Calculated properties

tetragonal ordered ZnS0.5Se0.5 (I-42d) was studied in r2SCAN (remark: without LO-TO splitting), where its highest-frequency Γ mode without LO–TO splitting equals 312 cm^-1.
Within r2SCAN+D3(BJ), monoclinic IrSnSe4 (C2/m) (biaxially strained by +0.8% in the (100) plane) (remark: without LO-TO splitting) is found to have a highest-frequency Γ mode without LO–TO splitting of 215 cm^-1.
cubic Mn3ZnC (Pm-3m) was studied in MS-B86bl, where its net magnetization equals 1.90 μB/atom. Measurements on Mn3ZnC (Pm-3m) find a saturation moment per atom of 0.942 μB (cubic perovskite, ferromagnetic cubic phase, extrapolated from 231 K).
Within PBEsol+SOC, rhombohedral TiTa4 (R-3m) (biaxially strained by -1.2% in the (0001) plane) is found to have a density of electronic states g(E) within roughly 0.2 eV on either side of the Fermi level of 1.581 states/eV per atom.
Within r2SCAN+rVV10, orthorhombic NiInSn (Ima2) is found to have an atomic volume of 18.2 Å3/atom.
cubic MgCoSb (F-43m) was studied in HSE06, where its density of electronic states g(E) within roughly 0.4 eV on either side of the Fermi level equals 0.585 states/eV per atom.
tetragonal MgAg2SiSe4 (I-4) was studied in PBEsol, where its lowest optical-branch frequency at the BZ center (negative for an imaginary mode) equals 19.06 cm^-1.
trigonal SiGe4C (P3m1) (P = 6 GPa) was studied in HISS, where its lowest optical-branch frequency at the BZ center (negative for an imaginary mode) equals 68.81 cm^-1.
YPdP (F-43m) was studied in HSE06, where its calculated E_g^dir equals 1.429 eV and its directionally averaged hole effective mass (harmonic mean) equals 0.160 m_e.
Al6PAs2Sb3 (P3m1) was studied in r2SCAN, where its effective mass of electrons equals 0.17 m_e.
Within LDA, monoclinic VTiSiGe3 (C2) (remark: doubtful: it includes the strain energy of another functional's geometry) is found to have a heat of formation of -0.41 eV/atom.
Within MACE-MPA-0 (machine-learned potential), Ba2ScZrO6 (Fm-3m) is found to have a heat of formation of -3.16 eV/atom.
Within MACE-MPA-0+D3(BJ) (machine-learned potential), CaBiAsO6 (P312) (+1% biaxial strain in the (11-20) plane) is found to have an E_strained − E_unstrained of 1.350 meV per atom and an average in-plane stress (σ_xx + σ_yy)/2 (tensile > 0) of 1.598 GPa.
Within r2SCAN, monoclinic SiC3N4 (Pm) (remark: doubtful) is found to have an effective mass of electrons of 0.73 m_e.
Within r2SCAN, monoclinic Y3ZrTi2N6 (C2/m) is found to have a density ρ of 6.079 g/cm3, an average nearest-neighbor distance of 2.247 Å, a lattice constant a of 5.619 Å, a length of lattice vector b of 9.727 Å, a lattice parameter c of 5.692 Å and a conventional unit-cell parameter β of 109.2 °.
Within PET-OMAD-S (machine-learned potential), trigonal SnGe8Si3 (P3m1) is found to have a B_0 of 66 GPa.